Calculated properties

| compound | symmetry | system | functional | remark | result |
|---|---|---|---|---|---|
| Cd2HgZn2Te5 | I-4m2 | - | PBEsol | - | hole conductivity effective mass (directional harmonic mean) 0.105 m_e; Hill-averaged shear modulus G_H 16.93 GPa; Young's modulus E in the Hill approximation 45.12 GPa; elastic modulus C11 71.89 GPa; elastic modulus C12 24.53 GPa |
| InSH | Pm | +2% uniaxial strain along [001] | SCAN+rVV10 | - | hole conductivity effective mass (directional harmonic mean) 2.512 m_e |
| Mg2Ta2O7 | C2/m | - | optB88-vdW | - | hole conductivity effective mass (directional harmonic mean) 1.579 m_e |
| Pb2GeO4 (lead orthogermanate) | P21/c | - | r2SCAN | - | hole conductivity effective mass (directional harmonic mean) 1.788 m_e |
| Al4ZrHfO10 | Amm2 | - | LDA | - | hole conductivity effective mass (directional harmonic mean) 1.070 m_e |
| AsH4Br | P4/nmm | at the lattice parameters of PH4Br | r2SCAN+D3(BJ) | doubtful | hole conductivity effective mass (directional harmonic mean) 1.068 m_e |
| PbSnS2 | Amm2 | - | rVV10 | - | hole conductivity effective mass (directional harmonic mean) 0.228 m_e |
| Ba3CaTe4 | P4/mmm | - | TASK | - | hole conductivity effective mass (directional harmonic mean) 0.481 m_e |
| Al6Te2Se3S | P3m1 | +2% biaxial strain parallel to (0001), zero out-of-plane strain | rev-vdW-DF2 | - | hole conductivity effective mass (directional harmonic mean) 0.405 m_e; strain energy 6.576 meV per atom; average in-plane stress (tensile positive) 1.972 GPa |
| SnGeO4 | I41/amd | - | SCAN+rVV10 | - | hole conductivity effective mass (directional harmonic mean) 2.621 m_e |
| In2S3 (indium sulfide) | R-3c | +0.5% [11-20] uniaxial strain | PBEsol | - | hole conductivity effective mass (directional harmonic mean) 0.666 m_e; strain energy 0.124 meV per atom; uniaxial stress (+ tensile, − compressive) 0.387 GPa |
| NaBaHgSb | F-43m | - | mBJ | doubtful | hole conductivity effective mass (directional harmonic mean) 0.658 m_e |
| CuScTe2 | P-4m2 | - | r2SCAN+D3(BJ) | - | hole conductivity effective mass (directional harmonic mean) 0.616 m_e; Hill-averaged shear modulus G_H 12.89 GPa; Young's modulus E in the Hill approximation 32.11 GPa; Hill-averaged Poisson ratio 0.246 |
| Cs2CaZn2S4 | C2/m | - | r2SCAN+SOC | doubtful | hole conductivity effective mass (directional harmonic mean) 0.882 m_e |
| BeCu2I4 | I-42m | - | MS0 | - | hole conductivity effective mass (directional harmonic mean) 0.708 m_e |
| CaSnZn2O4 | Pmm2 | - | r2SCAN | doubtful | hole conductivity effective mass (directional harmonic mean) 3.146 m_e |